Simulation summary

SiO2 on strain-free, (001)-oriented Si0.5Ge0.5, mean line of the regular O atoms inside the amorphous SiO2 in a stack; PBEsol ΔSCF on HSE06 geometries (remark: one small model of the interface; the alloy is an ordered stand-in); core-level O 1s binding energy (from the valence band maximum of Si0.5Ge0.5, calibrated to one measured line) 533.22 eV
hydroxylated α-cristobalite SiO2(101) (single silanols, 4.9 OH/nm²), surface O atom (bonded to Si, and to Sn of the adsorbate; 0.1 Å above the adsorbate-free surface's top heavy atom) beside the adsorbed product of the step O-H* + Sn(NMe2)4 → O-Sn(NMe2)3* + HNMe2, surface coverage 0.61 nm⁻²; PBEsol ΔSCF on r2SCAN+rVV10 geometries (remark: its lab check passed, but had no case like this; the product may have lower forms); core-level O 1s binding energy (from the vacuum level of the adsorbate-free surface, calibrated to one measured line) 537.21 eV; core-level O 1s binding-energy shift (relative to the substrate's own line) -0.73 eV
α-Al2O3 (0001) (hydroxylated, bridging OH: 15.3 nm⁻²), O atom (bonded to C and Hf; one of 4 alike) of intact adsorbed Hf(OiPr)4, surface coverage 0.73 nm⁻²; r2SCAN ΔSCF on r2SCAN+rVV10 geometries (remark: its lab check passed, but had no case like this); core-level O 1s binding energy (from the vacuum level of the adsorbate-free surface, calibrated to one measured line) 535.65 eV; core-level O 1s binding-energy shift (relative to the substrate's own line) 1.41 eV; initial-state part of the O 1s shift (relative to the substrate's own line) 1.45 eV; final-state (screening) part of the O 1s shift (relative to the substrate's own line) -0.04 eV
TiN(001)/a-HfO2/TiN(001) (+5.2 O/nm²), O atom (bonded to 1 Al at 1.77 Å and 2 Hf at 2.12 to 2.16 Å; bonded to the added Al; 2.1 Å into the amorphous HfO2 from the electrode's outer plane) at Al on Ti's site (0.9 Å outside the electrode's outer plane) in a stack; r2SCAN ΔSCF (remark: atoms' shifts narrowly missed their lab check; one small model of the interface; the stack has a lower, rebuilt form; includes a wider rearrangement of the stack; atoms move off their sites; the oxide's binding energies are probably too high); core-level O 1s binding energy (from the Fermi level, calibrated to one measured line) 530.07 eV
(001)-oriented monoclinic HfO2 after surface hydroxylation (7.6 × 10¹⁴ OH/cm² in bridging sites), surface O atom (bonded to 2 Hf, and to Si of the adsorbate; accepting an H bond from O; 0.1 Å below the adsorbate-free surface's top heavy atom) beside reacted SiMe3Cl (split into C3H9Si (on O) and Cl (on Hf)), surface coverage 0.95 nm⁻²; r2SCAN ΔSCF on r2SCAN+rVV10 geometries (remark: its lab check passed, but had no case like this; other products may be lower); core-level O 1s binding energy (from the vacuum level of the adsorbate-free surface, calibrated to one measured line) 536.22 eV; core-level O 1s binding-energy shift (relative to the substrate's own line) 0.92 eV; initial-state part of the O 1s shift (relative to the substrate's own line) 0.45 eV; final-state (screening) part of the O 1s shift (relative to the substrate's own line) 0.47 eV
a-HfO2 with W(110) top and bottom electrodes, O atom (bonded to 3 Hf at 2.04 to 2.27 Å; 3.5 Å into the amorphous HfO2 from the electrode's outer plane) in a stack; r2SCAN ΔSCF (remark: atoms' shifts narrowly missed their lab check; one small model of the interface; the stack has a lower, rebuilt form; the oxide's binding energies are probably too high); core-level O 1s binding energy (from the Fermi level, calibrated to one measured line) 530.93 eV
(110) surface of molybdenum with a 2×1 superstructure of oxygen in threefold hollows at half-monolayer coverage, surface O atom (bonded to 3 Mo, and to Al of the adsorbate; 0.1 Å above the adsorbate-free surface's top heavy atom) beside intact adsorbed AlMe2(OiPr), surface coverage 0.89 nm⁻²; r2SCAN ΔSCF on r2SCAN+rVV10 geometries (remark: its lab check passed, but had no case like this; at best metastable, as a reacted form is lower); core-level O 1s binding energy (from the Fermi level, calibrated to one measured line) 530.88 eV
β-Si3N4 (0001) with surface densities of 6.0 nm⁻² for NH2 and 6.0 nm⁻² for NH, O atom (in C6O6W; bonded to C; 5.8 Å above the adsorbate-free surface's top heavy atom) of reacted W(CO)6 (turned into C6H2NO6W (with NH2 from the slab, on Si)), surface coverage 0.67 nm⁻²; r2SCAN ΔSCF on r2SCAN+rVV10 geometries (remark: its lab check passed, but had no case like this; other products may be lower); core-level O 1s binding energy (from the vacuum level of the adsorbate-free surface, calibrated to one measured line) 536.71 eV